First-principles data

Formula & Case & Method & Result \\
\hline
gaseous La(OSiMe3)3 & - & PBE0-D3(BJ) & La-O distance (centre to ligand) 2.152 Å; intrinsic atomic orbital charge on the central La 1.30 e; Bader charge on the central La 2.17 e \\
gaseous La(OMe)⁻ & doublet, anion of: methoxolanthanum & ωB97X-D3(BJ) & La-O distance 2.175 Å \\
gaseous La(OMe)3⁻ & doublet, anion of: trimethoxolanthanum & ωB97X-D3(BJ) & La-O distance (center to ligand) 2.226 Å; O-La-O angle 109 degrees \\